Calculated properties

[GGA-PBEsol] V2Ta3CN4 (P-6m2, hexagonal), substitutional zirconium impurity at the tantalum site (Zr(Ta)) (site 1 of 2), 1 of 12 replaced: substitution energy = 0.26 eV
[r2SCAN+rVV10] SnPbTe2 (Amm2, orthorhombic), substitutional antimony impurity at the tin site (Sb(Sn)), 1 of 6 replaced (remark: doubtful): substitution energy = 0.72 eV
[r2SCAN+D4] Zn5Mg3S5Te3 (P3m1, trigonal), substitutional antimony impurity at the zinc site (Sb(Zn)) (site 5 of 5), 1 of 15 replaced: substitution energy = 2.73 eV
[r²SCAN] InAg2BSe4 (I-4, tetragonal), substitutional gallium impurity at the indium site (Ga(In)), 1 of 4 replaced: substitution energy = -0.01 eV
[HSE] Cu4IrHf (F-43m, cubic), substitutional gold impurity at the iridium site (Au(Ir)), 1 of 4 replaced: substitution energy = -0.33 eV
[HSE] TiMoMn4 (F-43m), Cd substituting for Mn, 1 in 16 (remark: doubtful: it includes the strain energy of another functional's geometry): substitution energy = 0.58 eV
[GGA-PBEsol] YGe2NbO8 (I-4m2, tetragonal), substitutional gallium impurity at the germanium site (Ga(Ge)) (site 1 of 2), 1 of 8 replaced: substitution energy = 1.60 eV
[SevenNet-l3i5 (machine-learned potential)] Mn4CrW (F-43m, cubic), substitutional molybdenum impurity at the tungsten site (Mo(W)), 1 of 4 replaced: substitution energy = -0.06 eV
[PET-OMat-S (machine-learned potential)] HfPtS2Se2 (P-3m1), Br substituting for Se, 1 in 8 (remark: doubtful: it includes the strain energy of another functional's geometry): substitution energy = 0.47 eV
[PET-OMat-S (machine-learned potential)] B3 aluminum phosphide, substitutional palladium impurity at the aluminum site (Pd(Al)), 1 of 27 replaced: substitution energy = 2.48 eV
[PET-MAD-S 1.6 (machine-learned potential)] Sn2V5Ti (P-4m2, tetragonal), substitutional aluminum impurity at the tin site (Al(Sn)), 1 of 8 replaced: substitution energy = -0.17 eV
[WC] LiTaO3 (Cmcm), Mo substituting for Ta, 1 in 6 (remark: doubtful: it includes the strain energy of another functional's geometry): substitution energy = 3.12 eV
[SevenNet-0+D3(BJ) (machine-learned potential)] Ca2SnO4 (calcium orthostannate) (Pbam, orthorhombic), substitutional tantalum impurity at the tin site (Ta(Sn)), 1 of 4 replaced: substitution energy = -2.81 eV
[DFT-LDA] MnCrV3 (C2/c, monoclinic), substitutional rhenium impurity at the manganese site (Re(Mn)), 1 of 6 replaced (remark: doubtful: it includes the strain energy of another functional's geometry): substitution energy = -0.01 eV
[HSE] AlGa3In4Sb8 (Cm, monoclinic), substitutional cadmium impurity at the gallium site (Cd(Ga)) (site 2 of 3), 1 of 6 replaced: substitution energy = 0.67 eV
[r²SCAN] La2Pd3ZnGe4 (C222), In substituting for Ge (site 2 of 3), 1 in 12: substitution energy = 0.25 eV
[GGA-PBEsol] MnLa2MgO6 (R-3, rhombohedral), substitutional lithium impurity at the magnesium site (Li(Mg)), 1 of 4 replaced: substitution energy = 2.55 eV
[r²SCAN] Ti2AlSn (P4/mmm), Mo substituting for Ti, 1 in 16 (remark: doubtful): substitution energy = 0.96 eV
[PET-OMAD-S (machine-learned potential)] Sc2CuSi3 (Fmmm), Ti substituting for Sc (next to 2 Cu and 10 Si), 1 in 12: substitution energy = 0.90 eV
[MACE-MPA-0 (machine-learned potential)] SnCaNa2Br6 (R3, rhombohedral), substitutional mercury impurity at the sodium site (Hg(Na)) (site 2 of 2), 1 of 6 replaced: substitution energy = 3.12 eV
[GGA-PBEsol] Sn2TlBr5 (Fmmm, orthorhombic), substitutional indium impurity at the tin site (In(Sn)), 1 of 8 replaced: substitution energy = 0.73 eV
[MS1] Cd2MgTe3 (P3m1, trigonal), substitutional antimony impurity at the tellurium site (Sb(Te)) (site 5 of 6), 1 of 18 replaced (remark: doubtful: it includes the strain energy of another functional's geometry): substitution energy = 2.37 eV
[r²SCAN] Sr2AlNbO6 (strontium aluminum niobate) (Fm-3m, cubic), substitutional gallium impurity at the niobium site (Ga(Nb)), 1 of 4 replaced: substitution energy = 7.81 eV
[HSE] Al4Ni3Co (C2/m, monoclinic), substitutional gallium impurity at the cobalt site (Ga(Co)), 1 of 4 replaced (remark: doubtful: it includes the strain energy of another functional's geometry): substitution energy = 1.84 eV